First-principles data

O-site F in TiN(111)/o-phase Hf$_{0.5}$Zr$_{0.5}$O$_2$/TiN(111), 1.4 Å from the electrode's outer plane at interface 2, at a site bonded to 2 Hf + 3 Ti, 6.3×10¹³ per cm²
functional: LAK
remark: one site in one model; the defect moves or rebonds away from this site; far spins add noise; not checked against measurements
formation energy with E$_F$ at the electrode Fermi level, relative to F$_2$ and O$_2$ molecules: 0.85 eV

SiH$_2$Cl$_2$* dissociation to SiH$_2$Cl* + Cl* at the (110) surface of molybdenum
functional: RPBE//rev-vdW-DF2
remark: it probably has a faster way to split
barrier height from the adsorbed reactant to the transition state: 0.02 eV
energy of the activated complex relative to the reactant in the gas phase: -1.64 eV

threefold-coordinated Si atom bonded to two Ge and one Si close to the interface between a HfO$_2$/SiO$_2$ bilayer and Si$_{0.75}$Ge$_{0.25}$(001) epitaxially strained to Si, 0.6 Å into the Si0.75Ge0.25 from interface 4, the lower (001) face of Si0.75Ge0.25 against SiO2, total charge +1, reaction: Si-H + H on an anion → bare Si + H2
functional: HISS
remark: one path at one site in one model; an end point may not be fully relaxed; the same calculation in HSE06 missed its lab check
initial-state energy relative to an isolated neutral dangling bond, gas-phase H$_2$ and a hole at the valence-band maximum of Si$_{0.75}$Ge$_{0.25}$: 0.35 eV
activated-complex energy relative to an isolated uncharged dangling bond, H$_2$ in vacuum and a hole at the Si$_{0.75}$Ge$_{0.25}$ valence-band top: 0.92 eV

reconstructed bare β-Ga$_2$O$_3$(010) after substitution of Br for O (5.1 O sites per nm², 2 Br per site), 1.37 nm² cell
functional: r²SCAN+rVV10
remark: a rebuilt layer, which a real surface needn't reach
initial mean Bader charge of surface Ga later bonded to 1 added Br: 1.95 e
q_Ga from Bader analysis, averaged over surface Ga with 1 bonded added Br, after modification: 1.85 e
starting mean length of the surviving Ga–O back bonds at surface Ga to which 1 added Br will be bonded: 1.942 Å
mean Ga–O back-bond length after modification, intact back bonds of surface Ga bonded to 1 added Br: 1.920 Å

initial intermediate in the scission of the Si-N bond of Si(NH$_2$)F$_2$-N(SiH$_3$)$_2$, a molecular model of silicon nitride, by H$_3$PO$_4$(aq), 3 further explicit waters, etchant at 1 mol/L, associative path; at this point: adduct
functional: ωB97M-V/SMD//B3LYP-D4
Si-N WBO (bond to leaving group): 0.74
intrinsic atomic orbital (IAO) charge on the Si center: 1.85 e
leaving-nitrogen IAO charge: -1.32 e
Si-O Wiberg bond order (new bond): 0.59

bare Cu(110), reaction [C4H9S]* + Hf(NMe2)4 → NMe2* + [C4H9S]Hf(NMe2)3 (Hf(NMe2)4 = tetrakis(dimethylamido)hafnium) at a full inhibitor layer of butanethiol (bound by BuSH → C4H9S* + ½ H2; 5.6 per nm²), less one molecule per cell,, 1.08 nm² cell, gas at 10 Pa
functional: transition-state theory on r²SCAN+rVV10
remark: not checked against measurements; a higher saddle may lie on the way; a surface atom is drawn up, over an unknown barrier; an inhibitor lifts off the surface, over an unknown barrier; from a constrained structure, not a true saddle; the true top may be higher; with estimated vibrations
log10 of the net turnover frequency in s⁻¹ at 150 °C, neglecting competing reactions: -27.1
log10 of the net turnover frequency in s⁻¹ at 250 °C, neglecting competing reactions: -23.0
log10 of the net turnover frequency in s⁻¹ at 350 °C, neglecting competing reactions: -20.1

diamond cubic elemental silicon [Fd-3m], Se–vacancy pair (Se$_\text{Si}$–V$_\text{Si}$), charge +1, spin 1/2, about Cs symmetry, nucleus: Se with 3 Si at 2.43 to 2.44 Å, part of the defect, 3.9 Å from the atom with the most spin
functional: DD-PBE0 on HSE06 geometries
spin-up minus spin-down electron count in the atom's Voronoi cell: 0.009 electrons

gas-phase reaction PH2(nPr) → PH3 + propene
functional: transition-state theory on ωB97M(2)//PBE0-D3(BJ)
remark: not checked against measurements
lg(k∞/s⁻¹) at T = 200 °C: -19.8
lg(k∞/s⁻¹) at T = 300 °C: -13.9
lg(k∞/s⁻¹) at T = 400 °C: -9.8

gaseous SiMe2(NMe2), name: (dimethylamido)dimethylsilicon
functional: binary-encounter-Bethe (BEB) theory on Hartree-Fock orbitals with an ωB97M-V threshold
remark: not checked against measurements
maximum total electron ionization cross section σ$_{max}$: 17.1 Å²
incident electron energy at maximum ionization cross section: 71 eV

amorphous BN with sp² bonding, reaction B-N + NH3 → B-NH2 + H-N of one molecule with one B-N bond, at one 1.51 Å bond picked for a low transition state and for a low product, with the attacked B bonded to 3 N, and the leaving N to 3 B at angles of 105° and 135° to the bond
functional: r²SCAN+rVV10
remark: this method missed its lab check on reaction energies; the glass is a bond-switching model
overall reaction energy from the free gas molecule and guest-free glass to the product (negative if downhill): -2.81 eV

Ti substituting for Al at the Σ5 (310)[001] symmetric tilt grain boundary in L12 Al3Sc, 0.95 solute atoms per nm²
functional: DFT (PBEsol)
remark: the functionals differ on the solute's moment
magnetic moment at the Ti solute site: 0.00 μ_B

CO$_2$ on Ir(111) with 5.8 preadsorbed CO per nm², 1.03 nm² cell
functional: rev-vdW-DF2
total net Bader charge summed over the adsorbate atoms: -0.01 e
change in surface work function after adsorption: -0.01 eV
highest harmonic vibrational frequency of the adsorbate: 2345 cm-1

gaseous SnCl4(thf)⁻, doublet, in loosely held pieces, anion of: tetrachloro(tetrahydrofuran)tin
functional: ωB97X-D3(BJ)
stockholder (Hirshfeld) charge on Sn: 0.36 e
least positive chlorine partial atomic charge (Hirshfeld): -0.35 e
most positive chlorine Hirshfeld atomic charge: -0.28 e
spin population (Hirshfeld) of the tin atom: 0.42
lowest Hirshfeld spin population on a single Cl atom: 0.07
highest Hirshfeld atomic spin density on any Cl atom: 0.22

wurtzite GaN with Dy on 4.17% of the cation sites, stress-free, one quasi-random Ga46Dy2N48 cell
functional: r²SCAN+rVV10
remark: not checked against measurements
a: 3.202 Å
c-axis lattice constant: 5.200 Å

amorphous In-Ga-Zn-O (In:Ga:Zn = 5:1:6), O atom (bonded to 1 Ga and 2 Zn; to 1 In, 1 Ga and 2 Zn without the defect; 3.75 Å from the defect) at an O vacancy holding one H (charge -1; as H on metal; the missing O was bonded to 2 In and 2 Zn; nearest metals Zn at 2.0 Å, Zn at 2.1 Å, In at 2.1 Å, In at 2.3 Å and In at 3.7 Å)
functional: r2SCAN meta-GGA
remark: not checked against measurements; a learned potential made the glass; metals trap two of the electrons, and in HSE06 such forms are almost never as stable as charge +1; includes a lasting rearrangement of the glass; without the cell's charged background, about 0.2 eV higher per unit of positive charge; with the core hole its sign may differ
O 1s binding energy shift without final-state effects, relative to the O average in the defect-free film: -0.04 eV
defect-induced initial-state shift in the O 1s binding energy of the same atom: -0.35 eV

layered hexagonal AlN co-doped with 25 cat% Zn and 25 cat% Hf, held flat, stress-free, one quasi-random Al24Zn12Hf12N48 cell
functional: r²SCAN+rVV10
volume/cation: 22.57 Å3
c-to-a ratio: 1.273